First-principles data

According to r²SCAN ΔSCF on r²SCAN+rVV10 geometries, a Mo atom (in F4H3MoN2; bonded to 4 F and N, and to N of the surface) of the adsorbed product of the step N-MoF5* + N2H4 → N-MoF4(NHNH2)* + HF (earlier: MoF6 binds at N-H and loses F as HF) on NH₂/NH-terminated β-Si₃N₄(0001) with 6.0 NH₂ nm⁻² and 6.0 NH nm⁻² (θ = 0.67 nm⁻²) (remark: not checked against measurements; the product may have lower forms; less sure, as electrons probably drifted into a level that the hole pulls down; functionals disagree widely; less sure for a transition metal in a compound) has a XPS chemical shift of Mo 3d5/2 vs. Mo bonded to 6 F in MoF₆(g) of -8.45 eV and a screening term in ΔE_B(Mo 3d5/2) relative to Mo bound to 6 F in MoF₆(g) of -2.45 eV.

According to HISS, Si substituting for N (SiN) in AlN (total magnetization (μB): 3 for q = +2, 2 for q = +1) (remark: the spin is unsure; such values missed their lab check) has a photoluminescence linewidth at 0 K for recombination of a conduction-band electron with the defect in charge state +2 of 0.54 eV and a full width at half maximum of the emission band at 0 K for hole capture at charge +1 of 0.52 eV.

According to transition-state theory on ωB97M-V//r²SCAN+rVV10, the reaction O-H* + EtI → O-C2H5* + HI (EtI = iodoethane) on a-HfO₂ slab with 6.7 surface OH per nm² (A = 1.19 nm², P = 10 Pa) (remark: not checked against measurements; one patch of a glass that a learned potential made) has an Arrhenius desorption energy E_des of the gaseous product, T = 250 °C of 0.33 eV and a log10 k_des (k_des in s⁻¹) for the gaseous product at 250 °C of 12.0.

According to ωB97M-V/SMD//B3LYP-D4, the aqueous cleavage of the Si-O bond of Si(OH)2-O in the ring Si(OH)2O(SiH2O)4 (a cluster model of SiO2) by HF (3 further explicit waters, etchant at 1 mol/L, an alternative to the lowest path found, associative path) (remark: this method missed its lab check) has a maximum Gibbs energy rise from the reactants or any minimum to a later transition state at 25 °C of 45.9 kJ mol⁻¹.

According to optB88-vdW//rev-vdW-DF2, CHCHCHCH adsorbed on θ-CuAl₂(001) with Al termination (remark: the same calculation in rev-vdW-DF2 missed its lab check) has a formation energy referenced to gas-phase CH₄ and H₂ of 4.11 eV.

At the HSE06 on r²SCAN geometries level, an In atom (neighbours O at 2.06, 2.10, 2.13, 2.18 and 2.29 Å; H at 2.18 Å; nearest metal Zn at 3.16 Å; 2.18 Å from the defect) at interstitial H (charge 0; as H on metal; nearest metals Zn at 1.7 Å, In at 2.2 Å, Zn at 2.5 Å, Ga at 2.8 Å and In at 3.1 Å) in a-InGaZnO₄ at a low density of 5.24 g/cm³ (remark: a learned potential made the glass; the structure isn't a minimum in HSE06; this method's Ga and In couplings were 30 to 70% too small in two measured radicals; the isotropic part lacks core polarization; this form is never the stable one in HSE06) shows an isotropic hyperfine constant A_iso of ¹¹⁵In of -144 MHz, a ¹¹⁵In A-tensor principal value (smallest by absolute value) of -125 MHz, an intermediate-magnitude principal value of the ¹¹⁵In hyperfine tensor of -151 MHz and a principal ¹¹⁵In hyperfine coupling constant of greatest magnitude of -155 MHz.

According to DFT-r2SCAN, Si₃Ge (P-4m2) doped with boron to 7.5×10²⁰ cm⁻³ (6.25% of the germanium sites) (ordered alloy, neutral dopants in a periodic supercell, undoped r2SCAN lattice parameters, without SOC) (remark: the same calculation in HSE06 missed its lab check) has a hole optical effective mass along c from the rigid bands of the pristine host at equal carrier density of 0.343 m_e and a hole optical effective mass perpendicular to c from the rigid bands of the pristine host at equal carrier density of 0.344 m_e.

At the r²SCAN+rVV10//rev-vdW-DF2 level, *SiH₃Cl → *SiH₂Cl + *H over Cu(111) (remark: the same calculation in rev-vdW-DF2 missed its lab check) shows an activation energy from the adsorbed reactant of 0.03 eV and a saddle-point energy with respect to the gaseous reactant of -0.78 eV.

At the RPBE//rev-vdW-DF2 level, SiHN(C(CH₃)(NCH₃))(CH₃)* → Me-amd* + SiH* on the Ru(101̄5) surface (Me-amd: N,N'-dimethylacetamidinate) (remark: not checked against measurements) shows a reaction energy at infinite separation of the adsorbed species of -0.96 eV.

At the RPBE level, adsorbed SiH₃ on clean TiN(100) (coverage 0.86 × 10¹⁴ cm⁻², molecular state) shows a shortest bond from adsorbate Si to surface Ti of 2.69 angstrom.

According to CCSD(T)//ωB97X-D3(BJ), the gas-phase dissociative electron attachment e⁻ + MoCl(OEt) → MoCl + OEt⁻ (remark: not checked against measurements) has a thermochemical threshold E_th(0 K) of 2.03 eV.

At the HSE06 ΔSCF on r²SCAN+rVV10 geometries level, an O atom (in C8H8O2Ru; bonded to C; accepting an H bond from O; one of 2 alike) of the adsorbed product of the step Ru(chd)(CO)3 → Ru(chd)(CO)2* + CO (chd = 1,3-cyclohexadiene) on (101) face of alpha-cristobalite SiO₂ carrying 4.9 hydroxyls per square nanometre as single silanols (θ = 0.61 nm⁻²) (remark: its lab check passed, but had no case like this; the product may have lower forms) shows an O 1s binding energy (referenced to the vacuum level of the adsorbate-free surface, calibrated to one measured line) of 538.27 eV and a XPS chemical shift of O 1s from the substrate component of 0.32 eV.

According to DFT-r2SCAN, an O atom (bonded to 1 In and 2 Ga; 2.64 Å from the defect) at an O vacancy holding two H (charge 0; as two H on metals; the missing O was bonded to 1 In and 2 Ga; nearest metals Ga at 1.9 Å, Ga at 2.0 Å, In at 2.2 Å, In at 3.5 Å and Ga at 3.7 Å) in amorphous oxide of In and Ga in the atomic ratio 1:1 (remark: not checked against measurements; a learned potential made the glass; with the core hole its sign may differ) has an initial-state O 1s binding energy relative to the average for oxygen in the defect-free film of -0.01 eV and an initial-state oxygen 1s core-electron binding energy minus that of the same atom without the defect of -0.15 eV.

At the DFT-r2SCAN level, a pair made of an interstitial H atom and P substituting for Si (Hᵢ–P_Si) in zircon-type HfSiO₄ (charge -2, C1 symmetry, local vibrational mode: the highest of 2, mainly a stretch of Si-H) (remark: the structure may be metastable in r2SCAN) shows a fraction of the mode's kinetic energy localized on the defect's H atom of 0.97 and an angle between the c axis and the displacement of the defect H atom of 66 °.

At the rev-vdW-DF2 level, substitutional Pd on the Se site in freestanding 2H-MoSe₂ monolayer (remark: not checked against measurements) shows a formation energy when neutral (from fcc Pd and solid Se) of 2.44 eV.

At the optB88-vdW//rev-vdW-DF2 level, the reaction Co(CH2CHCH)* → Co* + CH2CHCH* on Si-terminated CoSi2(111) (remark: the same calculation in rev-vdW-DF2 missed its lab check; the barrier may be too low, as DFT didn't follow the whole path) shows an activation energy from the adsorbed reactant of 0.65 eV.

At the ωB97M-V//ωB97X-D3(BJ) level, the gas-phase dissociation RuCl(CO)3 → RuCl(CO)2 + CO (remark: not checked against measurements) shows a 0 K bond dissociation energy of 1.17 eV.

At the a collision-limit estimate on ωB97M-V//PBE0-D3(BJ) with Lindemann falloff level, the gas-phase reaction CF3CHCHC(CF3)O → CF2CHCHC(CF3)O + F (remark: not checked against measurements) shows a log10 of an upper bound on the rate constant in s⁻¹ at 300 °C, in 100 Pa of N₂ of -22.0.

At the HSE06+rVV10 on r²SCAN+rVV10 geometries level, free-standing pristine monolayer InSe shows an ε_HOMO relative to E_vac of -6.59 eV and an absolute LUMO level on the vacuum scale of -4.11 eV.

According to DD-RSH-CAM, an interstitial Ti atom (Tiᵢ) in cassiterite (SnO₂) (remark: a lower state may be missing; this method missed its lab check on levels) has a zero-phonon energy for hole capture at a centre of charge +3 of 2.69 eV, a Franck–Condon shift for hole capture at charge +3 of 1.27 eV, an average phonon energy ⟨ħω⟩ for hole trapping at a defect of charge +3 of 71 meV, a lower bound on the Huang–Rhys factor S for hole capture in charge state +3 of 17.8, a classical barrier for nonradiative hole capture in charge state +3 of 0.40 eV and a photoluminescence peak energy for radiative recombination of a valence-band hole with the defect in charge state +3 of 1.42 eV.

According to CCSD(T)//ωB97X-D3(BJ), the gas-phase dissociative ionization e⁻ + SiH3(SH) → SiH2(SH)⁺ + H + 2 e⁻ (remark: not checked against measurements) has a thermochemical threshold E_th(0 K) of 11.11 eV.

At the DD-RSH-CAM level, Ba substituting for Mg (BaMg) in MgO shows a max. stable charge state q of 3 e and a lowest stable charge state q of 0.00 e.

According to DFT-HSE06, interstitial Cr in BN (F-43m) (remark: a lower state may be missing; this method missed its lab check on levels) has a full width at half maximum of the emission band at 300 K for hole capture at charge 0 of 0.70 eV.

At the DFT-HSE06 level, Gd substituting for In (GdIn) in InP (charge state q = 0) shows an onsite force constant Φ_ii of the gadolinium atom along any direction of 10.1 eV/Å².